{"compound": "free-standing phosphorene monolayer with Te at one P site", "method": "rev-vdW-DF2", "remark": "depends on the cell's size; such values missed their lab check", "(0/−) charge transition level above the VBM [eV]": 0.91, "(0/−) charge transition level below the CBM [eV]": -0.13, "Fermi-level position of the 0/-1 charge-state transition, with the vacuum level as zero [eV]": -4.24}